Simulation summary

With DFT (r2SCAN), we obtain for Sc2PtB6 (Pbam) a mean Bader atomic volume of scandium of 9.4 Å^3, a mean Bader atomic volume of platinum of 16.3 Å^3 and a mean Bader atomic volume of boron of 8.8 Å^3. Calculations on Ni7MnAs2Te2 (I4/mmm) with DFT (r2SCAN) yield a mean Bader atomic volume of manganese of 10.5 Å^3, a mean Bader atomic volume of nickel of 12.3 Å^3, a mean Bader atomic volume of arsenic of 19.6 Å^3 and a mean Bader atomic volume of tellurium of 24.1 Å^3.